MgAg2SiSe4 (032) surface (#7) by r²SCAN+rVV10 (remark: perhaps lowered by a distortion) => surface energy 0.43 J/m2
4H-MnBaO3 by r2SCAN => shear modulus 83 GPa, Young's modulus 207 GPa